Compound  System  Method  Remark  XPS chemical shift of Ti 2p3/2 from the substrate component [eV]
hydroxylated anatase TiO2(001) surface (4.7 terminal OH/nm²)  surface Ti atom (bonded to 5 O, and to O of the adsorbate; 1.6 Å below the adsorbate-free surface's top heavy atom) beside the adsorbed product of the step O-Ti(NMe2)3* + O3 → O-Ti(NMe2)2(NMeCH2-OOOH)* (earlier: Ti(NMe2)4 binds at O-H and loses NMe2 as HNMe2), coverage 0.78 per nm²  PBEsol ΔSCF on r2SCAN+rVV10 geometries  its lab check passed, but had no case like this; the real surface's full reconstruction is left out; the product may have lower forms; less sure, as electrons probably drifted into a level that the hole pulls down; less sure for a transition metal in a compound  0.04
bare TiN (100) substrate  surface Ti atom (bonded to 5 N, and to Cl of the adsorbate; level with the adsorbate-free surface's top heavy atom; one of 5 alike) beside reacted WCl6 (split into Cl4W (on N and Ti) and 2 × Cl (on Ti)), coverage 0.86 per nm²  RPBE ΔSCF on r2SCAN+rVV10 geometries  its lab check passed, but had no case like this; other products may be lower  0.23